Computed values

| Formula | System | Functional | Remark | Result |
|---|---|---|---|---|
| gas-phase dissociative ionization e⁻ + Zn(OH)(Me-amd) → Zn(Me-amd) + OH⁺ + 2 e⁻ | Me-amd: N,N'-dimethylacetamidinato | B2GP-PLYP-D3(BJ)//ωB97X-D3(BJ) | not checked against measurements | thermochemical threshold energy at 0 K 17.18 eV |
| MoO$_{2}$(NH$_{3}$)Br$_{2}$* dissociation to MoO$_{2}$Br$_{2}$* + NH$_{3}$* on β-Mo$_{2}$N(001) (Mo/N termination) | - | optB88-vdW//rev-vdW-DF2 | the same calculation in rev-vdW-DF2 missed its lab check | activation barrier from the adsorbed reactant 0.86 eV |
| amorphous TiO$_{2}$ with 4.1 OH/nm² | reaction MoO2Br2 → MoO2Br* + Br*, lateral cell area: 1.46 nm² | rev-vdW-DF2//r2SCAN+rVV10 | r2SCAN+rVV10 missed its lab check on barriers; one patch of a glass that a learned potential made; the saddle may be that of another motion | activation barrier (from the adsorbed state) 0.31 eV; transition-state energy (relative to the separated reactants) -0.69 eV |
| a-In-Ga-O (cation ratio In:Ga = 2:1) | O atom (bonded to 3 In; 3.29 Å from the defect) at interstitial H (charge -1; as H on metal; nearest metals Ga at 1.5 Å, Ga at 2.6 Å, Ga at 2.9 Å, In at 2.9 Å and In at 3.3 Å) | r2SCAN meta-GGA | not checked against measurements; a learned potential made the glass; usually not the lowest form at this charge; includes a lasting rearrangement of the glass; without the cell's charged background, about 0.2 eV higher per unit of positive charge; with the core hole its sign may differ | initial-state O 1s binding-energy shift (relative to its element's mean in the defect-free film) -0.76 eV; initial-state O 1s binding-energy shift (relative to the same atom without the defect) -0.17 eV |
| monoclinic ZrO$_{2}$ | C$_\text{O}$-N$_\text{O}$, charge +1, on the O site with 3 Zr at 2.05 to 2.16 Å, atom: C with 1 N at 1.28 Å and 4 Zr at 2.34 to 2.84 Å, part of the defect | HSE06 ΔSCF on r2SCAN geometries | such values missed their lab check | core-level C 1s binding-energy shift (relative to interstitial C at charge +4) -8.11 eV |
| fluorinated ($\bar{1}$11)-oriented slab of monoclinic HfO$_{2}$ with 18.3 × 10¹⁴ fluorine atoms per cm² | ligand transfer F* + SiCl2(CH3)2 → Cl* + SiFCl(CH3)2, which hands Cl to a top Hf atom (originally bonded to 5 F and 3 O), lateral cell area of 1.31 nm² | ωB97M-V//r2SCAN+rVV10 | not checked against measurements; the ligand ends on another atom; the starting site has a lower form; the surface is metastable, as it has a lower form | reaction energy (from the separated reactants to the separated products) -0.05 eV |
| amorphous In-Ga-Zn oxide (In:Ga:Zn = 3:1:2) | O atom (bonded to 2 In, 1 Ga and 1 Zn; to 1 In, 1 Ga and 1 Zn without the defect; 2.90 Å from the defect) at interstitial H (charge +1; as a hydroxyl; nearest metals In at 2.5 Å, Zn at 2.5 Å, Zn at 2.5 Å, Ga at 2.7 Å and Ga at 3.0 Å) | r2SCAN meta-GGA | not checked against measurements; a learned potential made the glass; without the cell's charged background, about 0.2 eV higher per unit of positive charge; with the core hole its sign may differ | initial-state O 1s binding-energy shift (relative to its element's mean in the defect-free film) -0.27 eV; initial-state O 1s binding-energy shift (relative to the same atom without the defect) 0.16 eV |
| glassy InGaZnO$_{4}$ | H atom (neighbours Zn at 1.66 Å (which has 3 O), Ga at 1.71 Å (3 O); nearest O at 2.71 and 2.80 Å) at an O vacancy holding one H (charge -1; as H on metal; the missing O was bonded to 1 Ga and 2 Zn; nearest metals Ga at 1.8 Å, Zn at 2.1 Å, In at 2.5 Å, Zn at 3.0 Å and Zn at 3.4 Å) | LAK on r2SCAN geometries | such values missed their lab check, which had only other elements; a learned potential made the glass; metals trap two of the electrons, and in HSE06 such forms are almost never as stable as charge +1; includes a lasting rearrangement of the glass | quadrupole coupling C_Q of ²H 0.071 MHz; field-gradient asymmetry η 0.33 |